Calculated properties

crystal & symmetry & system & functional & frequency ω at which the normalized cumulative κ$_{L}$ of 100 nm grains reaches 50% [cm-1] & frequency ω at which the normalized cumulative κ$_{L}$ of 100 nm grains reaches 90% [cm-1] \\
\hline
rhombohedral SmCuO$_{2}$ & #166 & at T = 600 K & r2SCAN & 58 & 168 \\
orthorhombic PON & #24 & at T = 600 K & r2SCAN & 166 & 407 \\
SnSe2 & Fd-3m & at 600 K & r2SCAN+rVV10 & 41 & 134 \\
triclinic CuNbO$_{3}$F & #2 & at T = 600 K & r2SCAN & 87 & 364 \\
tetragonal Zn$_{2}$SiS$_{4}$ & #121 & at T = 600 K & r2SCAN & 60 & 85 \\
tetragonal BaAlGeF & #129 & at T = 300 K & r2SCAN & 81 & 238 \\
monoclinic SrZnSb & #12 & at T = 600 K & r2SCAN+rVV10 & 44 & 99 \\
orthorhombic GdSI & #59 & at T = 600 K & r2SCAN+rVV10 & 65 & 267 \\
monoclinic Ba$_{2}$ZnGeO & #11 & at T = 300 K & r2SCAN+rVV10 & 44 & 105 \\
monoclinic Bi$_{5}$CuS$_{8}$ & #5 & at T = 300 K & r2SCAN & 31 & 125 \\
tetragonal SrAu$_{2}$O$_{4}$ & #88 & at T = 300 K & r2SCAN & 70 & 169 \\
orthorhombic LaPtO$_{3}$ & #57 & at T = 600 K & r2SCAN & 63 & 303 \\
monoclinic RuPS & #14 & at T = 600 K & r2SCAN & 139 & 256 \\
BaY2S4 & Pnma & at 600 K & r2SCAN+rVV10 & 56 & 132 \\
trigonal HgAs$_{2}$O$_{6}$ & #162 & at T = 600 K & r2SCAN & 158 & 494 \\
YAgGe & F-43m & at 300 K & r2SCAN & 50 & 143 \\
trigonal Li$_{2}$ZrF$_{6}$ & #162 & at T = 300 K & r2SCAN & 100 & 249 \\
orthorhombic BaGa$_{2}$Se$_{4}$ & #66 & at T = 600 K & r2SCAN+rVV10 & 42 & 133 \\
Tl3Ca2USe6 & C2/m & at 300 K & r2SCAN+rVV10 & 26 & 127 \\
monoclinic MnHfSe$_{4}$ & #10 & at T = 600 K & r2SCAN+rVV10 & 45 & 109 \\
tetragonal Ag$_{2}$MgSiSe$_{4}$ & #121 & at T = 300 K & r2SCAN+rVV10 & 61 & 166 \\
YScN2 & R-3m & at 300 K & r2SCAN & 160 & 372 \\
usovite-type Ba$_{2}$CaCuCr$_{2}$F$_{14}$ & - & at T = 300 K & r2SCAN+U & 46 & 231 \\
monoclinic Rb$_{3}$GaO$_{3}$ & #12 & at T = 300 K & r2SCAN & 43 & 312 \\
CuMg(SeO4)2 & P21/c & at 600 K & r2SCAN & 60 & 235 \\
monoclinic ordered BaSe$_{0.25}$S$_{0.75}$ & #10 & at T = 300 K & r2SCAN+rVV10 & 58 & 109 \\
orthorhombic MgGaCrS$_{4}$ & #74 & at T = 600 K & r2SCAN & 63 & 219 \\
tetragonal Si$_{2}$BP & #122 & at T = 300 K & r2SCAN & 187 & 355 \\
trigonal ordered AgGa$_{0.5}$Al$_{0.5}$O$_{2}$ & #164 & at T = 600 K & r2SCAN & 129 & 369 \\
fibrous red P & P-1 & at 300 K & r2SCAN+rVV10 & 88 & 210 \\
garnet-type Mn$_{3}$Fe$_{2}$Ge$_{3}$O$_{12}$ & - & at T = 300 K & r2SCAN+U & 79 & 361 \\
trigonal SrAlIO$_{6}$ & #163 & at T = 300 K & r2SCAN & 89 & 234 \\